DFT results

Crystal  Symmetry  System  Method  Remark  Result
FrNbF6 (11-20) surface  R-3, No. 148  8.1 Å film  TM  -  theoretical band gap 5.68 eV
Hf2Si  I4/mcm, No. 140  Ru incorporated on the Hf sublattice, 1 in 16  PBEsol  -  substitution energy 0.84 eV
InAlSe3  R3m, No. 160  -  rVV10  -  formation energy -0.63 eV/atom
Ag2SiTe3 (0 1 0) surface  Cc, No. 9  13.3 Å film  r2SCAN  -  electron affinity 4.51 eV
LaNiAu2  Cmcm  (010) surface, 14.6 Å film  HISS  doubtful: it includes the strain energy of another functional's geometry  surface energy 1.14 J/m2
CaPtSiGe2  I4mm  La substituting for Ca, 10% La  HSE06  -  density of states within about 0.4 eV of the Fermi level 0.288 states/eV per atom
Ag2HgSnSe2Te2  Fmm2  Cd substituting for Hg, 1 in 4  LDA  -  density of states within about 0.4 eV of the Fermi level 0.171 states/eV per atom
La3RhAl3Sn2  P31m, No. 157  In incorporated on the Sn sublattice, 1 in 6  HSE06  doubtful: it includes the strain energy of another functional's geometry  substitution energy 0.60 eV
Hf4NbC2N3  I4mm  (110) surface, 6.8 Å film  r2SCAN  -  mean distance to the nearest neighbour 2.186 Å; distance between the film's outermost nuclei 4.733 Å; shortest distance between two atoms 2.089 Å
CaSc2In3  P4/mmm  (101) surface, 13.6 Å film  HSE06  -  theoretical band gap 0.00 eV
Ba2AgO3  Immm, No. 71  Pb incorporated on the Ag sublattice, 11.1% Pb  r²SCAN+rVV10  -  density of states within about 0.4 eV of the Fermi level 0.099 states/eV per atom
BaIrGa2  P63/mmc  (10-10) surface, 7.4 Å film  PBEsol  -  density of states within about 0.2 eV of the Fermi level 0.998 states/eV per atom